Relaxed structures from a DFT study of Mn on In's site at the In core of the 90° Shockley partial in InP (F-43m)

They can include metastable forms and reference structures, such as a clean host or a free molecule. Learned potentials proposed many of the starting structures, and made any amorphous part.

The defect in the dipole's cell (In287MnP288, charge -2, net moment 4 μB), relaxed in r2SCAN:
576
Lattice="20.4103 -20.5032 0.021 22.9027 20.5032 -0.0398 0 0 16.707" pbc="T T T"
In 23.616 -16.659 0.013
P 16.278 -14.089 0.013
In 18.698 -13.236 0.011
P 11.417 -10.657 0.025
P 18.673 -10.674 0.007
In 21.087 -9.821 0.004
P 21.136 -7.261 0.003
P 28.302 -7.267 -0.001
In 23.544 -6.397 0
In 30.702 -6.431 0.017
In 8.959 -6.293 0.021
P 30.776 -3.869 0.002
P 37.69 -3.925 -0.004
P 8.943 -3.752 0.022
P 23.692 -3.837 -0.004
In 3.973 -2.979 0.011
In 18.914 -2.987 -0.002
P 19.357 -0.453 -0.009
In 1.121 0.428 0.013
In 8.214 0.418 0.032
P 36.876 2.938 -0.003
P 22.071 2.99 -0.012
In 17.368 3.893 -0.006
In 24.488 3.866 -0.014
In 39.288 3.853 -0.022
P 17.44 6.439 0.002
P 24.601 6.423 -0.007
P 31.883 6.367 0.036
In 19.829 7.281 -0.006
In 27.023 7.273 -0.001
In 34.306 7.264 -0.004
P 12.649 9.789 -0.017
P 19.841 9.833 0.001
P 27.058 9.834 -0.005
In 15.042 10.626 0.026
In 22.237 10.695 -0.01
In 29.479 10.705 0.008
P 22.185 13.252 -0.014
P 29.454 13.264 -0.012
In 17.389 14.032 -0.007
In 24.59 14.109 -0.019
P 24.459 16.664 -0.033
In 19.636 17.498 -0.029
P 3.54 -0.439 0.073
In 31.872 3.784 0.103
P 15.006 13.173 0.077
In 14.52 0.573 0.188
In 33.176 -3.068 0.26
P 33.926 -0.614 0.874
In 12.009 0.539 1.418
P 36.002 -0.615 1.769
P 12.729 -3.692 1.861
In 12.68 -6.247 2.033
P 30.039 -0.49 1.999
In 25.378 0.447 1.995
P 11.42 3.008 2.007
In 6.754 3.898 2.033
In 13.776 3.92 2.042
In 9.066 7.279 2.029
P 17.621 -17.506 2.097
In 20.032 -16.648 2.1
P 19.912 -14.093 2.096
P 27.081 -14.056 2.069
In 15.027 -13.259 2.102
In 22.318 -13.241 2.093
P 15.035 -10.681 2.095
P 22.285 -10.683 2.089
P 29.449 -10.68 2.076
In 31.86 -9.898 2.085
In 17.46 -9.818 2.097
In 24.684 -9.819 2.089
In 10.219 -9.736 2.116
P 31.846 -7.36 2.088
P 17.515 -7.254 2.101
P 24.72 -7.264 2.086
P 10.24 -7.158 2.098
In 19.939 -6.402 2.093
In 27.121 -6.419 2.083
P 27.226 -3.862 2.074
P 5.231 -3.806 2.111
P 20.096 -3.842 2.096
In 36.517 -3.124 2.101
In 15.232 -2.952 2.062
In 22.517 -2.966 2.08
In 29.623 -3.03 2.087
In 7.673 -2.92 2.104
P 15.892 -0.459 2.11
P 22.937 -0.425 2.061
In 4.799 0.428 2.134
In 18.256 0.417 2.104
In 40.851 0.447 2.052
P 4.391 2.976 2.075
P 18.503 2.977 2.081
P 25.708 2.995 2.062
In 35.543 3.722 2.085
In 28.166 3.827 2.07
In 20.894 3.851 2.082
P 35.507 6.323 2.071
P 21.004 6.41 2.084
P 28.245 6.397 2.081
P 13.837 6.461 2.078
In 16.24 7.256 2.09
In 23.405 7.282 2.083
In 30.68 7.252 2.128
P 16.244 9.803 2.11
P 23.438 9.841 2.082
P 30.71 9.833 2.095
In 18.633 10.663 2.09
In 25.85 10.704 2.081
P 18.584 13.215 2.091
P 25.815 13.265 2.074
In 20.97 14.088 2.076
In 28.235 14.139 2.074
P 20.838 16.643 2.06
In 23.226 17.512 2.053
P 22.845 20.059 2.053
In 34.228 -6.532 2.211
P 7.244 -0.377 2.246
P 33.034 2.882 2.238
P 34.168 -3.998 2.379
In 32.362 0.4 2.635
P 12.312 -0.421 3.839
In 11.674 -2.904 4.047
In 28.831 0.428 4.04
In 37.106 0.424 3.994
P 26.441 -0.436 4.132
P 39.586 -0.437 4.079
P 14.921 2.968 4.118
P 7.874 3.104 4.142
In 39.285 3.841 4.139
In 10.269 3.927 4.1
P 10.256 6.474 4.117
P 24.44 16.652 4.147
In 19.641 17.528 4.139
P 21.227 -17.518 4.187
In 23.629 -16.662 4.187
P 16.276 -14.101 4.184
P 23.506 -14.106 4.182
In 18.695 -13.245 4.183
In 25.901 -13.25 4.174
P 11.42 -10.671 4.195
P 18.676 -10.685 4.18
P 25.854 -10.697 4.175
In 28.252 -9.871 4.168
In 13.834 -9.757 4.175
In 21.089 -9.829 4.178
P 21.14 -7.27 4.175
P 28.25 -7.329 4.172
P 13.861 -7.178 4.151
In 30.663 -6.585 4.181
In 16.308 -6.36 4.187
In 23.543 -6.4 4.171
In 9.04 -6.222 4.187
P 30.644 -4.064 4.159
P 37.704 -3.901 4.202
P 16.432 -3.799 4.188
P 23.685 -3.844 4.166
P 9.073 -3.621 4.193
In 3.945 -2.987 4.185
In 18.891 -2.966 4.178
In 26.091 -2.983 4.16
P 3.542 -0.444 4.177
P 19.35 -0.433 4.233
In 1.139 0.432 4.159
In 14.703 0.392 4.18
In 21.777 0.437 4.177
P 22.085 2.989 4.165
P 29.358 2.951 4.181
P 36.85 2.972 4.157
In 17.307 3.826 4.16
In 24.503 3.858 4.154
P 17.407 6.387 4.177
P 24.617 6.422 4.164
P 31.879 6.358 4.238
In 19.801 7.25 4.17
In 34.309 7.246 4.165
In 12.653 7.282 4.164
In 27.037 7.286 4.165
P 12.641 9.823 4.171
P 19.828 9.807 4.174
P 27.083 9.855 4.165
In 15.05 10.614 4.206
In 22.223 10.68 4.17
In 29.506 10.745 4.173
P 22.175 13.237 4.164
P 29.514 13.323 4.159
In 17.391 14.049 4.185
In 24.579 14.098 4.158
In 31.857 3.775 4.321
P 15.025 13.152 4.255
In 8.357 0.581 4.375
In 32.935 -3.11 4.458
P 32.25 -0.632 5.103
In 10.845 0.578 5.643
P 30.171 -0.629 5.954
P 36.13 -0.491 6.142
In 29.584 -3.12 6.233
In 40.832 0.433 6.164
In 25.351 0.461 6.247
P 11.428 3.032 6.171
In 20.886 3.839 6.249
In 13.817 3.85 6.22
In 28.133 3.858 6.244
P 13.834 6.41 6.236
In 9.067 7.271 6.219
P 25.805 13.247 6.245
In 28.223 14.111 6.24
P 20.837 16.654 6.232
In 23.227 17.524 6.233
P 22.862 20.075 6.207
P 17.601 -17.516 6.271
In 20.018 -16.661 6.274
P 19.902 -14.102 6.274
P 27.082 -14.067 6.275
In 22.31 -13.251 6.271
In 15.069 -13.219 6.273
P 15.052 -10.653 6.26
P 22.277 -10.691 6.269
P 29.45 -10.683 6.259
In 31.854 -9.878 6.284
In 10.221 -9.755 6.283
In 17.478 -9.812 6.267
In 24.675 -9.828 6.26
P 17.531 -7.254 6.259
P 24.707 -7.274 6.263
P 31.845 -7.338 6.293
P 10.233 -7.171 6.279
In 19.952 -6.402 6.263
In 27.109 -6.448 6.263
In 12.676 -6.292 6.264
P 27.19 -3.895 6.26
P 5.206 -3.84 6.266
P 20.105 -3.847 6.255
P 12.74 -3.711 6.266
In 22.525 -2.975 6.257
In 36.503 -3.036 6.272
In 7.625 -2.923 6.256
In 15.244 -2.916 6.298
P 6.995 -0.435 6.317
P 22.945 -0.436 6.261
In 4.628 0.421 6.301
In 18.106 0.428 6.307
P 4.382 2.982 6.262
P 18.481 2.975 6.254
P 25.69 3.006 6.253
In 35.633 3.845 6.281
In 6.758 3.884 6.259
P 20.999 6.401 6.257
P 28.234 6.42 6.261
P 35.554 6.408 6.257
In 16.228 7.242 6.267
In 23.403 7.269 6.251
In 30.667 7.274 6.304
P 16.242 9.792 6.292
P 23.435 9.829 6.255
P 30.703 9.848 6.27
In 18.633 10.65 6.263
In 25.847 10.687 6.252
P 18.592 13.201 6.263
In 20.972 14.096 6.25
In 34.236 -6.523 6.357
P 15.647 -0.375 6.412
P 33.215 2.941 6.418
P 34.186 -3.983 6.463
In 33.825 0.452 6.811
P 10.578 -0.434 8.027
In 29.116 0.434 8.183
In 37.353 0.399 8.189
In 25.895 -13.203 8.348
P 25.872 -10.653 8.35
In 28.277 -9.822 8.345
P 13.894 -7.225 8.332
P 37.69 -3.925 8.349
P 16.484 -3.839 8.347
P 23.693 -3.836 8.349
In 26.099 -2.958 8.342
In 11.275 -2.904 8.263
P 19.357 -0.451 8.344
P 26.627 -0.43 8.265
P 39.746 -0.45 8.293
In 21.759 0.441 8.33
P 7.932 2.979 8.325
P 22.071 2.991 8.342
P 29.391 2.979 8.31
P 14.997 3.102 8.335
In 10.293 3.887 8.272
In 17.372 3.896 8.347
In 24.488 3.866 8.34
In 39.287 3.852 8.332
P 10.254 6.437 8.301
P 24.6 6.423 8.346
In 12.655 7.245 8.324
In 19.831 7.282 8.347
In 34.306 7.259 8.35
P 12.648 9.789 8.336
P 27.055 9.832 8.348
In 22.238 10.696 8.344
P 22.185 13.253 8.339
P 29.443 13.255 8.341
In 17.389 14.032 8.346
In 24.591 14.108 8.335
P 24.461 16.664 8.321
In 19.636 17.498 8.325
P 21.219 -17.52 8.364
In 23.617 -16.659 8.367
P 16.278 -14.09 8.367
P 23.511 -14.098 8.36
In 18.698 -13.238 8.365
P 11.417 -10.66 8.379
P 18.674 -10.676 8.361
In 13.843 -9.793 8.356
In 21.088 -9.822 8.358
P 21.137 -7.262 8.357
P 28.302 -7.268 8.352
In 8.958 -6.358 8.373
In 16.334 -6.392 8.352
In 23.545 -6.397 8.353
In 30.702 -6.432 8.371
P 30.776 -3.87 8.356
P 8.853 -3.805 8.372
In 3.973 -2.977 8.366
In 18.926 -2.986 8.351
P 3.542 -0.439 8.428
In 1.12 0.428 8.367
In 8.188 0.399 8.39
P 36.875 2.938 8.351
P 17.441 6.441 8.356
P 31.882 6.366 8.389
In 27.023 7.271 8.353
P 19.842 9.834 8.354
In 15.042 10.626 8.379
In 29.477 10.694 8.361
P 15.005 13.173 8.43
In 14.534 0.587 8.55
In 31.872 3.783 8.456
In 33.176 -3.069 8.614
P 33.926 -0.614 9.228
In 12.048 0.586 9.832
P 36.002 -0.615 10.122
P 12.751 -3.71 10.293
In 25.379 0.447 10.348
P 27.083 -14.061 10.421
In 22.318 -13.241 10.447
P 22.286 -10.683 10.443
P 29.449 -10.682 10.429
In 31.859 -9.899 10.439
In 24.684 -9.819 10.442
P 31.846 -7.361 10.441
P 24.721 -7.264 10.439
In 19.942 -6.402 10.447
In 27.121 -6.419 10.437
In 12.678 -6.287 10.391
P 27.226 -3.862 10.428
In 22.52 -2.966 10.433
In 29.623 -3.03 10.441
In 15.277 -2.932 10.417
P 30.038 -0.49 10.353
P 22.938 -0.425 10.414
In 40.851 0.446 10.405
P 4.393 2.977 10.429
P 11.423 3.037 10.366
P 18.504 2.981 10.436
P 25.708 2.995 10.416
In 35.542 3.721 10.439
In 28.166 3.827 10.424
In 6.759 3.893 10.39
In 13.786 3.936 10.403
In 20.896 3.853 10.436
P 35.506 6.323 10.426
P 21.005 6.412 10.438
P 28.244 6.397 10.435
P 13.84 6.472 10.433
In 9.067 7.277 10.384
In 16.244 7.261 10.445
In 23.406 7.282 10.437
P 23.438 9.842 10.435
In 18.635 10.665 10.444
In 25.85 10.704 10.436
P 18.585 13.217 10.444
P 25.816 13.264 10.428
In 20.971 14.089 10.43
In 28.235 14.134 10.437
P 20.839 16.644 10.413
In 23.228 17.513 10.408
P 22.846 20.059 10.406
P 17.622 -17.507 10.451
In 20.032 -16.649 10.454
P 19.912 -14.093 10.45
In 15.028 -13.261 10.457
P 15.035 -10.682 10.452
In 17.462 -9.821 10.451
In 10.218 -9.75 10.474
P 17.518 -7.256 10.455
P 10.233 -7.166 10.463
P 5.229 -3.81 10.466
P 20.099 -3.842 10.451
In 36.517 -3.124 10.454
In 7.66 -2.914 10.512
P 15.898 -0.441 10.473
In 4.795 0.428 10.493
In 18.269 0.421 10.462
In 30.679 7.249 10.483
P 16.245 9.807 10.464
P 30.707 9.83 10.451
In 34.228 -6.532 10.564
P 7.246 -0.374 10.613
P 33.033 2.882 10.592
P 34.168 -3.999 10.733
In 32.362 0.4 10.988
P 12.304 -0.416 12.224
In 37.106 0.424 12.348
P 39.587 -0.437 12.432
In 28.831 0.428 12.394
P 21.227 -17.518 12.54
In 23.629 -16.662 12.541
P 16.276 -14.101 12.539
P 23.506 -14.106 12.535
In 18.695 -13.244 12.537
In 25.902 -13.25 12.526
P 18.676 -10.685 12.534
P 25.854 -10.697 12.527
In 28.252 -9.871 12.522
In 13.833 -9.753 12.531
In 21.089 -9.829 12.531
P 21.14 -7.27 12.53
P 28.25 -7.329 12.526
P 13.858 -7.174 12.515
In 30.663 -6.585 12.535
In 16.307 -6.36 12.537
In 23.543 -6.4 12.525
P 30.644 -4.064 12.513
P 16.433 -3.799 12.546
P 23.685 -3.844 12.52
In 3.948 -2.987 12.548
In 18.893 -2.967 12.532
In 26.091 -2.982 12.514
In 11.678 -2.898 12.491
P 3.542 -0.444 12.534
P 26.441 -0.436 12.486
In 1.139 0.432 12.513
In 21.781 0.437 12.532
P 14.921 2.968 12.475
P 22.086 2.989 12.519
P 29.358 2.951 12.535
P 36.85 2.972 12.511
P 7.875 3.099 12.499
In 17.307 3.826 12.517
In 39.285 3.841 12.493
In 10.267 3.927 12.469
In 24.504 3.859 12.508
P 17.408 6.387 12.531
P 24.617 6.422 12.518
P 10.256 6.474 12.473
In 19.802 7.25 12.525
In 34.309 7.247 12.521
In 12.652 7.284 12.522
In 27.038 7.287 12.519
P 12.641 9.825 12.525
P 19.828 9.807 12.528
P 27.083 9.856 12.519
In 22.224 10.68 12.524
In 29.507 10.745 12.532
P 22.176 13.238 12.518
P 29.514 13.324 12.518
In 17.391 14.049 12.539
In 24.58 14.098 12.514
P 24.442 16.653 12.5
In 19.641 17.528 12.492
P 11.42 -10.669 12.555
In 9.04 -6.219 12.562
P 37.704 -3.9 12.555
P 9.075 -3.619 12.568
P 19.355 -0.434 12.589
In 14.701 0.39 12.554
P 31.879 6.358 12.593
In 15.05 10.615 12.56
P 15.025 13.153 12.608
In 8.377 0.577 12.748
In 31.857 3.775 12.675
In 32.935 -3.11 12.811
P 32.25 -0.632 13.457
In 10.845 0.559 14.069
P 30.171 -0.629 14.308
P 36.13 -0.491 14.496
In 40.832 0.433 14.518
P 11.429 3.03 14.533
P 17.601 -17.516 14.624
In 20.018 -16.661 14.627
P 19.902 -14.102 14.628
P 27.081 -14.063 14.627
In 22.311 -13.25 14.624
In 15.069 -13.216 14.627
P 15.051 -10.65 14.615
P 22.277 -10.691 14.623
P 29.45 -10.682 14.613
In 31.854 -9.877 14.639
In 17.476 -9.808 14.62
In 24.675 -9.828 14.613
In 10.221 -9.738 14.641
P 17.528 -7.251 14.612
P 24.706 -7.274 14.616
P 31.845 -7.337 14.647
P 10.239 -7.159 14.645
In 19.949 -6.401 14.616
In 27.109 -6.448 14.616
In 12.675 -6.24 14.625
P 27.19 -3.895 14.614
P 5.214 -3.834 14.623
P 20.103 -3.846 14.611
In 29.583 -3.12 14.587
In 22.523 -2.975 14.611
In 36.503 -3.035 14.625
P 22.946 -0.436 14.616
In 25.352 0.461 14.602
P 4.381 2.983 14.615
P 18.481 2.972 14.609
P 25.691 3.007 14.607
In 13.816 3.85 14.579
In 20.885 3.838 14.603
In 35.634 3.846 14.635
In 6.756 3.888 14.611
In 28.134 3.86 14.598
P 13.835 6.41 14.592
P 20.999 6.401 14.611
P 28.235 6.421 14.615
P 35.555 6.409 14.612
In 16.228 7.242 14.621
In 9.068 7.273 14.574
In 23.403 7.269 14.605
P 16.242 9.792 14.645
P 23.435 9.829 14.609
P 30.706 9.851 14.625
In 18.633 10.65 14.617
In 25.848 10.689 14.607
P 18.592 13.202 14.617
P 25.806 13.248 14.599
In 20.972 14.096 14.604
In 28.224 14.118 14.602
P 20.837 16.654 14.585
In 23.227 17.524 14.587
P 22.862 20.075 14.561
In 34.237 -6.522 14.711
P 12.715 -3.676 14.701
In 7.644 -2.924 14.666
In 15.207 -2.934 14.652
P 6.995 -0.433 14.678
In 4.635 0.422 14.657
In 18.104 0.424 14.662
In 30.668 7.278 14.658
P 34.187 -3.982 14.816
P 15.655 -0.392 14.769
P 33.215 2.942 14.772
In 33.825 0.453 15.164
P 10.532 -0.548 16.381
In 29.116 0.435 16.537
In 37.353 0.4 16.543
Mn 11.281 -2.9 16.62
P 26.627 -0.43 16.619
P 39.746 -0.45 16.646
In 10.294 3.888 16.632
P 21.218 -17.52 16.718
P 23.51 -14.098 16.713
In 25.894 -13.201 16.701
P 25.872 -10.651 16.703
In 13.841 -9.78 16.709
In 28.277 -9.821 16.698
P 13.89 -7.217 16.684
In 16.326 -6.386 16.705
P 16.476 -3.836 16.701
In 26.098 -2.958 16.696
In 21.757 0.44 16.684
P 7.928 2.993 16.678
P 29.391 2.979 16.664
P 14.998 3.091 16.687
P 10.255 6.439 16.656
In 12.655 7.245 16.679
